Calculated properties

amorphous In-Zn oxide (In:Zn = 1:5), In atom (bonded to 5 O; to 6 O without the defect; 3.20 Å from the defect) at interstitial H (charge -1; as H on metal; nearest metals Zn at 1.7 Å, Zn at 1.9 Å, In at 2.5 Å, Zn at 2.6 Å and Zn at 2.7 Å)
functional: LAK on r²SCAN geometries
remark: such values missed their lab check, which had only other elements; a learned potential made the glass; usually not the lowest form at this charge
¹¹⁵In quadrupolar coupling constant C_Q: 134 MHz